Computed values

NH4RbCd2F6 [Pmn21, No. 31]; r2SCAN+rVV10; ρ 4.39 g cm⁻³; energy relative to the most stable decomposition products 0 meV atom⁻¹; cohesive energy 3.57 eV atom⁻¹
Mn2Fe(CN)6 [P-31m]; r2SCAN; G-modulus 31 GPa; elastic modulus 82 GPa
TiSi15Se16S16 [P1]; vdW-DF3-opt2; volume 25 A^3/atom
ordered CdTe0.75S0.25 [I-42m, No. 121]; HSE06; theoretical minimum direct energy gap 1.56 eV; theoretical band-gap energy (incl. SOC) 1.33 eV
ordered Hf0.25Ti0.75O2 [P-1, No. 2]; G0W0 with spin-orbit coupling; theoretical band gap 4.0 eV
orthorhombic barium cerate(100) surface [Pnma, No. 62]; r2SCAN; surface energy σ 0.9 J/m²
CoCu2Ga7(111) surface [P4/mnc, No. 128], no spin; r2SCAN; surface energy σ 0.9 J/m²
Co4SnS8 [F-43m, No. 216]; r2SCAN; theoretical band gap 0.8 eV